According to derived from G0W0 from r2SCAN, ScP5 (space group P21/m) has a calculated E_g^G₀W₀ of 0.71 eV. According to derived from G0W0 from r2SCAN, rhombohedral Ge₂SeTe (space group #160) has a calculated E_g^G₀W₀ of 0.78 eV.